First-principles data

formula, symmetry, case, method, calculated largest spacing between adjacent energy levels near the Fermi level [eV], calculated energy gap between occupied and unoccupied states [eV]
Te2Se, "R3m, rhombohedral", "Sb incorporated on the Se sublattice (Sb_Se), substitution level 1/16", rev-vdW-DF2, 0.340, 0.000